DFT results

crystal & case & functional & remark & Gibbs energy rise at 25 °C (between the two points that set ωB97M-V's barrier) [kJ/mol] \\
\hline
hydrolytic cleavage in water of the silicon–fluorine bond on a halogen-etched silicon surface modeled as a Si(SiH$_3$)$_3$–F cluster & no further explicit waters, etchant at 1 mol/L, direct path with no adduct & B3LYP-D4/C-PCM & this method missed its lab check & 131.4 \\
aqueous Hf-O scission with F⁻ as the etching species (HfF$_3$-OHf(OH)$_3$ cluster for HfO$_2$) & 3 further explicit waters, etchant at 1 mol/L, a path on which the metal first binds the new group & B3LYP-D4/C-PCM & this method missed its lab check; the metal has fewer neighbors than in many solids, so may react far more easily than its film; the metal may hold too few waters; ωB97M-V's barriers on metals are below measured ones; forms with a further bridge, which can be much lower, were left out & 67.2 \\
the aqueous cleavage of the Si-As bond of SiH2(OH)-AsH2 (a cluster model of arsenic-doped silicon) by NH2O⁻ & 3 further explicit waters, etchant at 1 mol/L, associative path & B3LYP-D4/C-PCM & this method missed its lab check & 46.8 \\
the aqueous cleavage of the Si-Br bond of Si(SiH3)3-Br (a cluster model of silicon after a halogen's etch) by water (helped by H3PO4) & 3 further explicit waters, etchant at 1 mol/L, associative path & B3LYP-D4/C-PCM & this method missed its lab check; another of the molecules may react from a side branch more easily; rough, as its top isn't a saddle & 43.9 \\